Computed values

Cr2Hf2C3 [R3m]
functional: DFT (PBEsol)
ΔEf: -0.42 eV/atom

Ag2Sb2MnS6 [C2/m]
functional: MS0
remark: doubtful: it includes the strain energy of another functional's geometry
ΔEf: -0.24 eV/atom